DFT results

α-cristobalite SiO$_{2}$(101) at a hydroxyl coverage of 4.9 nm⁻² (one OH per silanol Si), reaction O-SiH(NMe2)2* + OH → O-SiH(NMe2)(NMeCH2)* + H2O (hydrogen abstraction by a radical; following O-H* + SiH(NMe2)3 → O-SiH(NMe2)2* + HNMe2; the grafted Si is bonded to one O of the surface), simulation cell of area 1.63 nm² / HSE06-D3(BJ)//r2SCAN+rVV10 with a ωB97M-V cluster correction (remark: not checked against measurements; no saddle was found; the barrier from the intact adsorbed state is unknown) / effective barrier with desorption included (largest climb from any state to a later one along the reaction path) 0.70 eV
fluorinated α-Al2O3(0001), with 10.2 F per nm², ligand transfer F* + Al(CH3)3 → CH3* + AlF(CH3)2, which hands CH3 to a top Al atom (originally bonded to 2 O and 2 F), 1.37 nm² cell / HSE06-D3(BJ)//r2SCAN+rVV10 (remark: r2SCAN+rVV10 missed its lab check on barriers; a higher saddle may lie on the way; a more strongly bound state lies off this path; the saddle may be that of another motion; the starting site has a lower form) / overall activation energy with desorption included, taken as the largest climb from any state to a later one 1.13 eV